Computed values

r²SCAN gives diffusion of interstitial palladium in nickel disilicide (No. 225) a Bader charge on Pd in the most stable configuration of -1.30 e, a Pd magnetic moment in the lowest-energy configuration of 0 μB, a ΔV$_{rel}$ (ground state) of 15.3 Å3, a shortest Pd-Si distance in the lowest-energy state of 2.43 Å and a shortest Pd-Ni distance in the lowest-energy state of 2.73 Å.
r²SCAN predicts that palladium diffusing by the vacancy mechanism in tungsten carbide (No. 187) (substitutional on the C site, paired with V_C) has a net Bader charge of the Pd atom in the transition state of -0.55 e, a μ(Pd) at the transition state of 0 μB, a relaxation volume ΔV$_{rel}$ at the transition state of 14.9 Å3, a shortest Pd–C separation in the transition-state geometry of 2.10 Å and a shortest Pd–W separation in the transition-state geometry of 2.26 Å.
r2SCAN on r2SCAN+rVV10 geometries gives a surface Pd atom (bonded to 9 Pd, and to Si of the adsorbate; 0.1 Å above the adsorbate-free surface's top heavy atom) beside reacted SiHMe3 (split into C3H9Si (on Pd) and H (on Pd)) on clean (111) surface of palladium (coverage = 0.95/nm2) (remark: other products may be lower) a ground-state partial charge on Pd from Bader analysis of -0.46 e and a Bader charge on core-ionised Pd, counting the hole's positive charge of -0.21 e.